When Hf3TiCN3 [Amm2] is calculated with DFT (r2SCAN), the formation energy from the elements is -1.73 eV per atom.
We ran hybrid DFT (HSE06) on MgZn4S3Te2 [Cm] and found that its average volume per atom is 23.9 Å3/atom.
We ran DFT (PBEsol) on ordered Mg₀.₄Zn₀.₆S₀.₄Te₀.₆ [R3m, rhombohedral] and found that its formation energy from the elements is -0.70 eV per atom.
We ran hybrid DFT (HSE06) on ordered Ga₀.₂Al₀.₈N [I-4, tetragonal] and found that its calculated Eg is 4.59 eV.